Within LDA, Al2InGa3PAs5 in R3 (remark: doubtful: it includes the strain energy of another functional's geometry) is found to have an energy relative to the composition-weighted average of In3Ga3PAs5 and Al3Ga3PAs5 in their R3 forms of -1.022 meV per atom. The point defect Ge_{Ga} (site 3 of 3) in a sheet of InGa3Se4 (sublattice concentration 1/12) was studied in vdW-DF3-opt2, where its work function φ equals 4.67 eV. The point defect Zn_{Ga} in GaSiTe4 in I-4 (sublattice concentration 1/8) was studied in LDA (remark: doubtful: it includes the strain energy of another functional's geometry), where its substitutional energy equals 0.55 eV. Within HSE06, the (100) facet of AgInGeO4 in I-4 (film thickness 8.1 Å) is found to have a CBM depth below vacuum of 5.74 eV. Within r2SCAN, the (10-10) facet of BaSr2Au6 in P6/mmm (film thickness 7.1 Å) is found to have an average nearest-neighbour interatomic distance of 2.937 Å, a slab thickness d between the centres of the outermost atoms of 4.812 Å and a shortest interatomic distance of 2.728 Å. Within TPSS, the point defect Mo_{Mg} in orthorhombic magnesium metasilicate perovskite (sublattice concentration 1/8) is found to have a net spin magnetisation per cell of 2 μB and a largest single-site spin moment (m_max) of 1.659 μB. Within PBEsol, Cd2Hg2ZnSe4S in Cm is found to have an energy relative to the composition-weighted average of Cd2Hg2ZnS5 and Cd2Hg2ZnSe5 in their Cm forms of 4.222 meV per atom. The point defect P_{O} (site 6 of 7) in Zn2SeMoO7 in P21 (sublattice concentration 1/28) was studied in HSE06, where its substitutional energy equals 5.20 eV. The (110) facet of FeCoNi4 in Pmm2 (film thickness 4.0 Å) was studied in r2SCAN, where its average nearest-neighbour interatomic distance equals 2.387 Å, its slab thickness d between the centres of the outermost atoms equals 2.076 Å and its shortest interatomic distance equals 2.367 Å. SbAs2Se6 in C2/c was studied in PET-MAD-S 1.6 (machine-learned potential), where its atomic volume equals 25.7 Å3/atom. The (010) facet of zinc metasilicate in Pnc2 (film thickness 14.4 Å) was studied in HISS, where its calculated direct band gap equals 5.795 eV. Within PBEsol, the point defect Pd_{Sn} in Au2AgIn2Sn in P-4m2 (sublattice concentration 1/4) (remark: doubtful) is found to have a substitutional energy of 0.19 eV.